Simulation summary

At the GGA-PBEsol level, rhombohedral RuCo3Si4 [R3] shows an a-axis lattice constant of 6.319 angstrom and a c of 7.797 angstrom.
At the r²SCAN level, a Pb-on-Ga substitution (site 4 of 5) in trigonal Ga5AlSb6 [P3m1] (1/15 substitution) shows an a-axis lattice constant of 4.391 angstrom, a c of 21.34 angstrom, an average distance from the dopant site to its 4 nearest neighbors of 2.920 angstrom and a relative variation of the volume per atom of 2.646 %.